First-principles data

Crystal  Symmetry  Case  Theory  Remark  E_surf [J/m2]
Ca2Ag  Pnma  (110) surface, 5.3 Å film  PET-OMAD-S (machine-learned potential)  -  0.5
(100) Pd4Ge surface  Cmmm  4.0 Å thick layer  mBEEF  doubtful: it includes the strain energy of another functional's geometry  1.2
Mg2Cd3S3Te2  R3m  (11-20) surface, 4.3 Å film  r2SCAN+D3(BJ)  -  0.4
(100) Cu2GeSeTe2 surface  Imm2  8.5 Å thick layer  DFT (r2SCAN)  -  0.4
(10-10) MgCu3Zn2 surface  P63/mmc  7.2 Å thick layer  HSE03  doubtful: it includes the strain energy of another functional's geometry  1.4
Mg2La3In  P4/mmm  (110) surface, 8.3 Å film  MS1  doubtful: it includes the strain energy of another functional's geometry  0.8
(001) YRu4Sn6 surface  I-42m  4.9 Å thick layer  hybrid DFT (HSE06)  doubtful: it includes the strain energy of another functional's geometry  1.6
(11-20) FeCo4Ni surface  P3m1  6.1 Å thick layer  HSE12  doubtful: it includes the strain energy of another functional's geometry  0.8